According to BEEF-vdW, substitutional Re on the Mn site (ReMn) in Ni₄Co₂FeMn in C2/m (1 in every 4 substituted) (remark: doubtful: it includes the strain energy of another functional's geometry) has a ΔE_sub of 0.48 eV.